Simulation summary

compound & system & theory & remark & ε(+3/+2) − E$_{VBM}$ of bixbyite In$_{2}$O$_{3}$ [eV] \\
\hline
an O vacancy with added 2 H near the interface of amorphous Al2O3 on bixbyite In2O3(001) & 7.3 Å into the bixbyite In2O3 from interface 1 & HSE & one site in one model; a metastable level; the passivant doesn't stay bonded at the defect; this method missed its lab check & 2.10 \\